With DFT (r2SCAN), we obtain for Sc₂S₂Te in Immm (biaxially strained by +4.5% in the (100) plane) a V/N of 26.9 Å³/atom.

With DFT (PBEsol), we obtain for Mg₂Cd₃ZnTe₆ in P4̄m2 an effective mass of electrons of 0.10 m0.

With hybrid DFT (HSE06), we obtain for Ti₂VAl₂ in Amm2 (remark: doubtful: it includes the strain energy of another functional's geometry) an enthalpy of formation of -0.29 eV/atom.

With SevenNet-0+D3(BJ) (machine-learned potential), we obtain for MgGa₂Se₃Te in P1 (+0.75% [010] uniaxial strain) a strain energy E_s of 0.125 meV atom⁻¹ and an axial stress under uniaxial loading (tensile positive) of 0.206 GPa.